{"formula": "MgHg4Se4Te", "sg": "I-4m2", "xc": "vdW-DF2", "lowest optical phonon at the zone centre (negative if imaginary) [cm⁻¹]": 10.65}
{"formula": "BaSrHf3S8", "sg": "Cm", "xc": "DFT-PBEsol", "lowest optical phonon at the zone centre (negative if imaginary) [cm⁻¹]": 56.74}
{"formula": "KNaCaSn", "sg": "F-43m", "xc": "PET-OMat-S (machine-learned potential)", "lowest optical phonon at the zone centre (negative if imaginary) [cm⁻¹]": 87.31}
{"formula": "MgYCu4", "sg": "F-43m", "xc": "DFT-PBEsol", "lowest optical phonon at the zone centre (negative if imaginary) [cm⁻¹]": 127.0}
{"formula": "MnAu2Ga", "sg": "Fm-3m", "xc": "HISS", "lowest optical phonon at the zone centre (negative if imaginary) [cm⁻¹]": 74.74}
{"formula": "Cd4BeTe5", "sg": "Imm2", "xc": "PET-MAD-S 1.6 (machine-learned potential)", "lowest optical phonon at the zone centre (negative if imaginary) [cm⁻¹]": 29.08, "mean lattice thermal conductivity at 300 K [W/(m K)]": 3.603, "mean lattice thermal conductivity at 300 K with a single isotope of each element [W/(m K)]": 3.655}
{"formula": "TiGaB", "sg": "P-6m2", "case": "(0001) biaxial strain, ε = +1%", "xc": "DFT-HSE06", "lowest optical phonon at the zone centre (negative if imaginary) [cm⁻¹]": 61.15}
{"formula": "Ti3Co", "sg": "Immm", "case": "+3% shear strain between [100] and [001]", "xc": "CHGNet 0.3.0 (machine-learned potential)", "lowest optical phonon at the zone centre (negative if imaginary) [cm⁻¹]": -48.24}
{"formula": "BaCaAs2", "sg": "P-6m2", "case": "ε_[1-100] = -1%, uniaxial", "xc": "DFT (LDA)", "lowest optical phonon at the zone centre (negative if imaginary) [cm⁻¹]": 97.08}
{"formula": "RbPtO6Cl", "sg": "P312", "case": "uniaxial strain ∥ [0001]: +1%, transverse dimensions constant", "xc": "DFT-PBEsol", "lowest optical phonon at the zone centre (negative if imaginary) [cm⁻¹]": 61.84, "mean electronic relative permittivity": 4.965, "long-wavelength refractive index (mean over directions)": 2.228, "birefringence (extraordinary less ordinary index)": -0.852}
{"formula": "TeSO6", "sg": "R-3", "case": "lattice parameters set to TeSeO6 values", "xc": "DFT-PBEsol", "lowest optical phonon at the zone centre (negative if imaginary) [cm⁻¹]": 182.6}
{"formula": "TiV2Ga3", "sg": "Cmmm", "case": "-1.2% uniaxial strain along [010]", "xc": "DFT-r2SCAN", "lowest optical phonon at the zone centre (negative if imaginary) [cm⁻¹]": 173.5}